First-principles data

We ran MACE-MPA-0 (machine-learned potential) on monoclinic Hf3Zr4N7 [C2/m] (+2% isotropic strain within the (001) plane) and found that its E_strained − E_unstrained is 12.39 meV/atom and its mean biaxial stress (tension positive) is 8.136 GPa.